Computed values

At the PET-OMat-S (machine-learned potential) level, tetragonal InMoCa2N (P4/mmm, tetragonal) shows a shear modulus (Hill average) of 40.90 GPa, a Young's modulus (Hill average) of 103.6 GPa, an elastic constant C11 of 123.9 GPa, an elastic constant C12 of 1.80 GPa, an elastic constant C13 of 59.93 GPa and an elastic constant C33 of 274.4 GPa.
According to PET-MAD-S 1.6 (machine-learned potential), GaB4As5 (Cm) has a shear modulus (Hill average) of 95.78 GPa, a Young's modulus (Hill average) of 224.9 GPa, a Poisson's ratio (Hill average) of 0.174, a Vickers hardness (empirical estimate) of 14.46 GPa, a longitudinal speed of sound in a polycrystal of 6.753 km/s and a transverse speed of sound in a polycrystal of 4.243 km/s.
According to SevenNet-0 (machine-learned potential), monoclinic AgLi2PSeS3 (Cm, monoclinic) has a shear modulus (Hill average) of 9.62 GPa, a Young's modulus (Hill average) of 26.01 GPa, a highest zone-centre vibration of the computed cell of 443.6 cm⁻¹, an energy of mixing from Li2AgPS4 and Li2AgPSe4 in the I-42m structure of 1.827 meV/atom, a Poisson's ratio (Hill average) of 0.352 and a longitudinal speed of sound in a polycrystal of 3.642 km/s.
At the PET-MAD-S 1.6 (machine-learned potential) level, tetragonal RbCs3Se2 (P-4m2, tetragonal) shows a shear modulus (Hill average) of 5.25 GPa, a Young's modulus (Hill average) of 13.89 GPa, an elastic constant C11 of 20.26 GPa, an elastic constant C12 of 11.31 GPa, an elastic constant C13 of 7.88 GPa and an elastic constant C33 of 23.31 GPa.
According to PET-OMat-S (machine-learned potential), trigonal Zn2NaCsP2 (P-3m1, trigonal) has a shear modulus (Hill average) of 26.34 GPa, a Young's modulus (Hill average) of 64.55 GPa, an elastic constant C11 of 117.3 GPa, an elastic constant C12 of 33.45 GPa, an elastic constant C13 of 10.64 GPa and an elastic constant C33 of 48.98 GPa.
At the PET-MAD-S 1.6 (machine-learned potential) level, orthorhombic Ga2BP3 (Cmc21, orthorhombic) shows a shear modulus (Hill average) of 72.69 GPa, a Young's modulus (Hill average) of 175.8 GPa, a highest zone-centre vibration of the computed cell of 676.5 cm⁻¹, an energy of mixing from GaP and BP in the P63mc structure of 94.17 meV/atom, a Poisson's ratio (Hill average) of 0.209 and a Vickers hardness (empirical estimate) of 10.98 GPa.
At the PET-MAD-S 1.6 (machine-learned potential) level, cubic FrAsN2 (Fd-3m, cubic) shows a shear modulus (Hill average) of 61.35 GPa, a Young's modulus (Hill average) of 155.7 GPa, an elastic constant C11 of 156.0 GPa, an elastic constant C12 of 90.70 GPa, an elastic constant C44 of 93.44 GPa and a Poisson's ratio (Hill average) of 0.269.
At the SevenNet-l3i5 (machine-learned potential) level, tetragonal In7Pd5 (I4mm, tetragonal) shows a shear modulus (Hill average) of 18.45 GPa, a Young's modulus (Hill average) of 51.68 GPa, an elastic constant C11 of 113.4 GPa, an elastic constant C12 of 83.97 GPa, an elastic constant C13 of 71.85 GPa and an elastic constant C33 of 104.0 GPa.
According to DFT-r2SCAN, monoclinic ZnNa2GeSe4 (Pc, monoclinic) has a shear modulus (Hill average) of 8.82 GPa, a Young's modulus (Hill average) of 23.16 GPa, a highest zone-centre vibration of the computed cell of 293.4 cm⁻¹, a Poisson's ratio (Hill average) of 0.313, a longitudinal speed of sound in a polycrystal of 2.880 km/s and a transverse speed of sound in a polycrystal of 1.502 km/s.
According to DFT (LDA), Sc2AlN3 (Pmmm) has a shear modulus (Hill average) of 179.0 GPa, a Young's modulus (Hill average) of 429.1 GPa, a Poisson's ratio (Hill average) of 0.199, a longitudinal speed of sound in a polycrystal of 10.42 km/s and a transverse speed of sound in a polycrystal of 6.390 km/s.
At the SevenNet-0 (machine-learned potential) level, orthorhombic Cu3Nb2 (Immm, orthorhombic) shows a shear modulus (Hill average) of 25.56 GPa, a Young's modulus (Hill average) of 72.59 GPa, a Poisson's ratio (Hill average) of 0.420, a longitudinal speed of sound in a polycrystal of 4.649 km/s, a transverse speed of sound in a polycrystal of 1.729 km/s and an elastic Debye temperature of 238.9 K.
According to PET-OMAD-S (machine-learned potential), Sc2MoB6 (P6/mmm) has a shear modulus (Hill average) of 201.1 GPa, a Young's modulus (Hill average) of 458.2 GPa, an elastic constant C11 of 532.1 GPa, an elastic constant C12 of 26.76 GPa, an elastic constant C13 of 121.4 GPa and an elastic constant C33 of 320.1 GPa.
According to MACE-MPA-0+D3(BJ) (machine-learned potential), triclinic Nb5TaZr2Se12 (P1, triclinic) has a shear modulus (Hill average) of 25.06 GPa, a Young's modulus (Hill average) of 64.61 GPa, a Poisson's ratio (Hill average) of 0.289, a longitudinal speed of sound in a polycrystal of 3.634 km/s, a transverse speed of sound in a polycrystal of 1.979 km/s and an elastic Debye temperature of 231.0 K.
At the PET-MAD-S 1.6 (machine-learned potential) level, trigonal GaCs2AgF6 (P-3m1, trigonal) shows a shear modulus (Hill average) of 11.17 GPa, a Young's modulus (Hill average) of 28.40 GPa, an elastic constant C11 of 36.09 GPa, an elastic constant C12 of 12.55 GPa, an elastic constant C13 of 4.26 GPa and an elastic constant C33 of 78.45 GPa.
According to DFT-PBEsol, tetragonal Ca2LiNS (P4/mmm, tetragonal) has a shear modulus (Hill average) of 51.03 GPa, a Young's modulus (Hill average) of 122.3 GPa, an elastic constant C11 of 164.2 GPa, an elastic constant C12 of 35.47 GPa and an elastic constant C13 of 21.34 GPa.
According to DFT-PBEsol, orthorhombic AuRb2I (Cmcm, orthorhombic) has a shear modulus (Hill average) of 6.26 GPa, a Young's modulus (Hill average) of 15.84 GPa, a Poisson's ratio (Hill average) of 0.264, a longitudinal speed of sound in a polycrystal of 1.995 km/s and a transverse speed of sound in a polycrystal of 1.129 km/s.
According to N12, cubic Tl2SiCl6 (Fm-3m, cubic) has a shear modulus (Hill average) of 2.94 GPa, a Young's modulus (Hill average) of 8.13 GPa, an elastic constant C11 of 13.84 GPa, an elastic constant C12 of 10.25 GPa and an elastic constant C44 of 4.10 GPa.
At the SevenNet-0 (machine-learned potential) level, monoclinic Sc2Te3 (P21/m, monoclinic) shows a shear modulus (Hill average) of 12.09 GPa, a Young's modulus (Hill average) of 29.49 GPa, a Poisson's ratio (Hill average) of 0.220, a longitudinal speed of sound in a polycrystal of 2.565 km/s, a transverse speed of sound in a polycrystal of 1.537 km/s and an elastic Debye temperature of 161.7 K.
At the MACE-MPA-0 (machine-learned potential) level, Ir2CuAl (Fm-3m) shows a shear modulus (Hill average) of 97.53 GPa, a Young's modulus (Hill average) of 257.6 GPa, an elastic constant C11 of 328.2 GPa, an elastic constant C12 of 194.8 GPa, an elastic constant C44 of 125.8 GPa and a Poisson's ratio (Hill average) of 0.321.
At the BEEF-vdW level, trigonal HgGeS (P3m1, trigonal) shows a shear modulus (Hill average) of 4.80 GPa, a Young's modulus (Hill average) of 12.67 GPa, an elastic constant C11 of 42.37 GPa, an elastic constant C12 of 10.41 GPa and an elastic constant C13 of 3.68 GPa.
According to PET-OMat-S (machine-learned potential), monoclinic Sn2Pb4SeSTe4 (Cm, monoclinic) has a shear modulus (Hill average) of 11.68 GPa, a Young's modulus (Hill average) of 30.47 GPa, a highest zone-centre vibration of the computed cell of 162.9 cm⁻¹, a Poisson's ratio (Hill average) of 0.304, a longitudinal speed of sound in a polycrystal of 2.405 km/s and a transverse speed of sound in a polycrystal of 1.275 km/s.
According to DFT-PBEsol, orthorhombic GaZnAsO (Pca21, orthorhombic) has a shear modulus (Hill average) of 38.44 GPa, a Young's modulus (Hill average) of 100.8 GPa, a Poisson's ratio (Hill average) of 0.311, a longitudinal speed of sound in a polycrystal of 4.950 km/s and a transverse speed of sound in a polycrystal of 2.592 km/s.
According to GFN1-xTB (tight binding), PbGe2Si5 (Pmm2) has a shear modulus (Hill average) of 25.58 GPa, a Young's modulus (Hill average) of 68.20 GPa, a Poisson's ratio (Hill average) of 0.333, a longitudinal speed of sound in a polycrystal of 4.971 km/s, a transverse speed of sound in a polycrystal of 2.487 km/s and an elastic Debye temperature of 285.1 K.
At the DFT-PBEsol level, rhombohedral In3Al2P4Bi (R3m, rhombohedral) shows a shear modulus (Hill average) of 29.27 GPa, a Young's modulus (Hill average) of 75.99 GPa, an elastic constant C11 of 106.1 GPa, an elastic constant C12 of 46.09 GPa, an elastic constant C13 of 35.45 GPa and an elastic constant C33 of 119.0 GPa.
At the Stillinger-Weber (force field) level, trigonal Zn3CdS2Se2 (P3m1, trigonal) shows a shear modulus (Hill average) of 33.43 GPa, a Young's modulus (Hill average) of 87.00 GPa, an elastic constant C11 of 119.0 GPa, an elastic constant C12 of 49.36 GPa, an elastic constant C13 of 48.47 GPa and an elastic constant C33 of 126.6 GPa.
At the DFT-PBEsol level, tetragonal Cd2SiTe4 (I-42m, tetragonal) shows a shear modulus (Hill average) of 12.09 GPa, a Young's modulus (Hill average) of 31.31 GPa, an elastic constant C11 of 40.88 GPa, an elastic constant C12 of 13.32 GPa and an elastic constant C13 of 22.26 GPa.
According to PET-OMat-S (machine-learned potential), orthorhombic AgCu3Nb6 (Amm2, orthorhombic) has a shear modulus (Hill average) of 52.33 GPa, a Young's modulus (Hill average) of 141.1 GPa, a highest zone-centre vibration of the computed cell of 239.2 cm⁻¹, an energy of mixing from Nb3Cu2 and Nb3Ag2 in the I4/mmm structure of 14.93 meV/atom, a Poisson's ratio (Hill average) of 0.348 and a longitudinal speed of sound in a polycrystal of 5.113 km/s.
According to MACE-MPA-0 (machine-learned potential), trigonal BeSrAsH (P3m1, trigonal) has a shear modulus (Hill average) of 46.14 GPa, a Young's modulus (Hill average) of 112.7 GPa, an elastic constant C11 of 158.0 GPa, an elastic constant C12 of 45.76 GPa, an elastic constant C13 of 32.88 GPa and an elastic constant C33 of 92.34 GPa.
According to PET-OMat-S (machine-learned potential), tetragonal Cu2AlIr (P4mm, tetragonal) has a shear modulus (Hill average) of 69.01 GPa, a Young's modulus (Hill average) of 182.4 GPa, an elastic constant C11 of 210.7 GPa, an elastic constant C12 of 154.6 GPa, an elastic constant C13 of 140.2 GPa and an elastic constant C33 of 245.1 GPa.
According to DFT-PBEsol, rhombohedral Ga2InB2As5 (R3m, rhombohedral) has a shear modulus (Hill average) of 44.04 GPa, a Young's modulus (Hill average) of 111.2 GPa, an elastic constant C11 of 126.5 GPa, an elastic constant C12 of 47.67 GPa, an elastic constant C13 of 43.67 GPa and an elastic constant C33 of 189.9 GPa.
At the MACE-MPA-0 (machine-learned potential) level, hexagonal Ni5Cr (P-62m, hexagonal) shows a shear modulus (Hill average) of 92.77 GPa, a Young's modulus (Hill average) of 241.4 GPa, an elastic constant C11 of 354.0 GPa, an elastic constant C12 of 156.9 GPa, an elastic constant C13 of 109.6 GPa and an elastic constant C33 of 363.8 GPa.
At the PET-OMAD-S (machine-learned potential) level, NbHf5C6 (P-3m1) shows a shear modulus (Hill average) of 164.6 GPa, a Young's modulus (Hill average) of 401.2 GPa, an elastic constant C11 of 448.0 GPa, an elastic constant C12 of 121.0 GPa, an elastic constant C13 of 146.4 GPa and an elastic constant C33 of 416.4 GPa.